{"formula": "Cs₄CaPb₃Br₁₂", "sg": "Im3̄m, No. 229", "xc": "LAK", "CBM effective mass [m₀]": 0.32}
{"formula": "Sc₂GaAlO₆", "sg": "P6̄m2, No. 187", "case": "-3.6% biaxial strain in (0001), no Poisson relaxation", "xc": "PW91", "CBM effective mass [m₀]": 0.60}
{"formula": "Pb₂TiHfO₆", "sg": "Pmm2, No. 25", "case": "(001) biaxial strain, ε = -1%", "xc": "PBE", "remark": "doubtful", "CBM effective mass [m₀]": 1.02}
{"formula": "InGaAl₃P₅", "sg": "Imm2, No. 44", "case": "(010) biaxial strain, ε = -2.4%", "xc": "PBE+D4", "CBM effective mass [m₀]": 0.37}
{"formula": "BaSrTi2O6", "sg": "P4/mmm", "case": "-1.5% biaxial strain in the (110) plane, other dimensions held", "xc": "r²SCAN", "CBM effective mass [m₀]": 0.61}
{"formula": "LiBiCr₄O₈", "sg": "I4̄m2, No. 119", "case": "uniaxially strained by +3.6% along [100]", "xc": "PBEsol", "CBM effective mass [m₀]": 0.79}
{"formula": "BaAlBO₃F₂", "sg": "P6̄2c, No. 190", "case": "uniaxially strained by -0.75% along [0001]", "xc": "r²SCAN", "CBM effective mass [m₀]": 0.46}
{"formula": "Mg3CdO4", "sg": "C2/m", "xc": "vdW-DF-C09", "CBM effective mass [m₀]": 0.27}
{"formula": "Mg₆Se₅Te", "sg": "P3m1, No. 156", "xc": "PBE", "CBM effective mass [m₀]": 0.19}
{"formula": "ordered Ga₀.₇₅Al₀.₂₅As", "sg": "Pmm2, No. 25", "case": "+2% biaxial strain in (100), no Poisson relaxation", "xc": "PBEsol", "CBM effective mass [m₀]": 0.03}
{"formula": "Hf2ZrTiO8", "sg": "Cm", "case": "at 8 GPa", "xc": "r²SCAN", "CBM effective mass [m₀]": 1.04}
{"formula": "Sn₂GeSiO₈", "sg": "I4̄, No. 82", "xc": "PBE+D3(BJ)", "CBM effective mass [m₀]": 0.20}
{"formula": "Bi₂FeAlO₆", "sg": "Pmm2, No. 25", "case": "(001) biaxial strain, ε = -1%", "xc": "LDA", "remark": "not the ground state; doubtful", "CBM effective mass [m₀]": 2.03}
{"formula": "Cs2ZnBr4", "sg": "Pnma", "case": "+1.5% uniaxial strain along [010], other dimensions held", "xc": "PBE", "CBM effective mass [m₀]": 0.39}
{"formula": "In₃GaSe₂S₂", "sg": "P3m1, No. 156", "case": "-3.6% biaxial strain in (0001), no Poisson relaxation", "xc": "PBE+D3(BJ)", "CBM effective mass [m₀]": 0.14}
{"formula": "scandium orthoaluminate (ScAlO₃)", "sg": "R3c, No. 161", "xc": "PBE", "remark": "doubtful", "CBM effective mass [m₀]": 2.75}
{"formula": "In2SeS", "case": "sheet", "xc": "PBEsol", "CBM effective mass [m₀]": 0.21}
{"formula": "InGaAlN₃", "sg": "P3m1, No. 156", "xc": "PBEsol+D3(BJ)", "CBM effective mass [m₀]": 0.13}
{"formula": "aluminum orthotantalate (AlTaO₄)", "sg": "Cmmm, No. 65", "xc": "PBE", "CBM effective mass [m₀]": 0.87}
{"formula": "TiO2", "sg": "P3221", "case": "-1.2% biaxial strain in the (11-20) plane", "xc": "GFN1-xTB (tight binding)", "CBM effective mass [m₀]": 1.99, "lab value": "unstrained TiO2 (anatase, I41/amd): electron mass = 1 m_e (approximate)"}
{"formula": "molybdenum sulfoselenide (MoSeS)", "sg": "P3̄m1, No. 164", "case": "+1.6% biaxial strain in (0001), no Poisson relaxation", "xc": "GFN1-xTB (tight binding)", "remark": "doubtful: it relaxed to a cell whose proportions differ from the given one's by over 8%", "CBM effective mass [m₀]": 0.79}
{"formula": "GaAl₂BAs₄", "sg": "Cm, No. 8", "case": "uniaxially strained by +0.8% along [100]", "xc": "PBEsol", "remark": "doubtful: the gap is so narrow that the bands may be inverted", "CBM effective mass [m₀]": 0.20}
{"formula": "Mg₃Al₂N₄", "sg": "C2/c, No. 15", "xc": "revTPSS", "CBM effective mass [m₀]": 0.25}
{"formula": "ordered In₀.₂₅Ga₀.₇₅Se", "sg": "Cm, No. 8", "case": "(100) biaxial strain, ε = +1.6%", "xc": "r2SCAN+D3(BJ)", "CBM effective mass [m₀]": 0.12}
{"formula": "InGaO₃", "sg": "R3c, No. 161", "case": "+3% biaxial strain in (0001), no Poisson relaxation", "xc": "GLLB-SC", "CBM effective mass [m₀]": 0.22}
{"formula": "CsAuC₂N₂", "sg": "R3̄, No. 148", "xc": "PBE", "CBM effective mass [m₀]": 0.93}
{"formula": "Mg4CdO5", "sg": "Immm", "xc": "LDA", "CBM effective mass [m₀]": 0.34}
{"formula": "disodium carbonate (Na₂CO₃)", "sg": "C2/m, No. 12", "case": "(001) biaxial strain, ε = +0.75%", "xc": "PBE", "CBM effective mass [m₀]": 0.61}
{"formula": "tetragonal rutile tin(IV) oxide", "case": "at p = 4 GPa", "xc": "GLLB-SC", "CBM effective mass [m₀]": 0.26, "lab value": "SnO2 (P42/mnm) at ambient pressure: electron mass = 0.3 m_e (density-of-states)"}
{"formula": "cristobalite-type boron orthophosphate", "case": "uniaxially strained by +1% along [100]", "xc": "PBE", "CBM effective mass [m₀]": 0.58}
{"formula": "CdSiCS", "sg": "P3m1", "case": "-1.5% uniaxial strain along [0001]", "xc": "r²SCAN", "CBM effective mass [m₀]": 0.32}
{"formula": "LaYTa2O8", "sg": "P2", "case": "-0.5% uniaxial strain along [010]", "xc": "PBE", "CBM effective mass [m₀]": 1.79}